- F/Si(111) at +1% strain: DFT-PBEsol energy of grafting -0.801 eV per site
- Ge(111) terminated with 2/3 I and 1/3 OLi under −2% strain: our DFT code (LDA) energy of grafting -0.876 eV per site, ionization energy I 4.10 eV
- C-polar (111) surface of zinc-blende SiC at −1% applied strain with CN at two-thirds of the sites and phosphorus at the rest: VASP (PBE) energy of grafting 0.456 eV per site, ionization energy I 9.94 eV, electron affinity 8.66 eV
- ⅔ As + ⅓ P on Ge(111) at +2.5% strain: our DFT code (LDA) energy of grafting 0.468 eV per site, ionization energy I 5.32 eV, electron affinity 5.32 eV
- ⅔ H + ⅓ OH on diamond (111) at +1.2% strain: our DFT code (LDA) energy of grafting 0.259 eV per site, ionization energy I 4.18 eV
- Si(111) terminated with 2/3 F and 1/3 CN: our DFT code (LDA) energy of grafting -0.557 eV per site, ionization energy I 7.81 eV, electron affinity 7.34 eV
- mixed F/Cl-terminated 3C-SiC(111) (Si face, F:Cl = 2:1, ε = +2.5%): DFT-PBEsol energy of grafting -0.963 eV per site
- (111) surface of diamond strained by +1.5% and fully terminated with equal numbers of chlorine, fluorine and hydrogen atoms: DFT-PBEsol energy of grafting 0.827 eV per site